Computed values

formula; space group; system; theory; lattice constant a [Å]; lattice constant b [Å]; lattice constant c [Å]; density [g/cm³]; mean distance to the nearest neighbour [Å]; shortest distance from N to its first shell of neighbours [Å]
ZrTi3N4; C2/m, no. 12; [001] axis strained uniaxially by +0.75%; DFT-PBE; 10.15; 3.066; 5.380; 5.859; 2.118; 2.081